First-principles data

When Ca6N3H2 [C2/m] is calculated with r²SCAN, the NN Ca–N separation is 2.38 angstrom and the NN Ca–H separation is 2.66 angstrom.
We ran r²SCAN + spin-orbit coupling on Ba₂ZnHfS₅ [Cmc2₁] (remark: The undoped crystal's own electrons and holes change the coefficient by 10 μV/K or more up to 10¹⁸ per cm³ at 900 K, and the second set's often at heavier doping and lower temperature too. Those values hang on the gap, and on giving electrons and holes the same relaxation time. r2SCAN usually makes a gap too narrow. HSE06 gives these bands a gap of 1.90 eV) and found that its intrinsic thermopower at 600 K with a scattering rate proportional to the density of states is -982 uV/K.
When BaPt₂ZnSn [I4̄m2] is calculated with r²SCAN, the Vzz at the Pt nucleus is 15.7 ×10²¹ V/m² and the asymmetry parameter η of the Pt EFG tensor is 0.95.
We ran evGW0 on LaVO₄ [P2₁/c] (on the r2SCAN structure) and found that its computed minimum direct band gap is 6.11 eV.
When Rb₂Ce₂HfS₆ [C2/m] is calculated with HSE06, the computed minimum direct band gap is 2.84 eV.
When melt-quenched amorphous Ge₄₉Sb₂₁Te₃₀ is calculated with r²SCAN with HSE06's shift (remark: a learned potential made the glass; this method failed a lab check: Tauc gap, between like materials), the computed band gap energy by the Tauc method is 0.363 eV.
We ran r²SCAN on CrNi₅Pt₂ [Pbam] and found that its formation energy is -0.11 eV per atom.
We ran r²SCAN+U on a random mixed crystal of ZnRh₁.₅V₀.₅O₄ [Fd3̄m] and found that its average volume per atom is 10.9 Å³ per atom.
We ran r²SCAN+rVV10 on 1L-BiOBr supported on 1T-TaS₂ and found that its vacuum level shift on adding the 2D layer is -0.061 eV.
When Ca₄AgZn [P4/mmm] is calculated with r²SCAN, the N(EF) is 0.58 per eV per atom and the band value of the electronic specific heat coefficient is 8.16 mJ/(mol K²).
We ran r²SCAN+rVV10 on K₂NaBP₂ [C2/m] (at 300 K) and found that its Cv-weighted anharmonic phonon linewidth as % of frequency is 3.2.
We ran r²SCAN + spin-orbit coupling on Hf₂Fe₂Si₂C [C2/m] and found that its μ_orb of Hf (spins ∥ [3 0 2̄]) is -0.005 μ_B, its μ_orb of Fe (spins ∥ [3 0 2̄]) is 0.036 μ_B, its Hf orbital moment for magnetization along the b axis is -0.004 μ_B and its Fe orbital moment for magnetization along the b axis is 0.036 μ_B.
We ran r²SCAN + spin-orbit coupling on Ni₅PdPt₆ [Cmmm] and found that its Pd orbital moment for magnetization along the c axis is 0.016 μ_B and its Pd orbital magnetic moment (spin quantization axis along a) is -0.017 μ_B.
When MgPd₅Au₂ [I4/mmm] is calculated with r²SCAN, the Vzz at the Au nucleus is 13.2 ×10²¹ V/m² and the asymmetry parameter η of the Au EFG tensor is 0.29.
When Ag₃OsI₂Br₆ [C2/m] is calculated with r²SCAN+rVV10, the Vzz at the Os nucleus is -11.4 ×10²¹ V/m², the asymmetry parameter η of the Os EFG tensor is 0.08, the magnitude of the Os quadrupole coupling constant is 237 MHz and the highest-frequency Os NQR line is 118 MHz.
When Fm-3m ZrO2(111) on Fm-3m PbSe(100) is calculated with r²SCAN+rVV10 with HSE06 band edges (remark: this method missed its lab check), the Ec(film) - Ec(substrate) is 1.81 eV.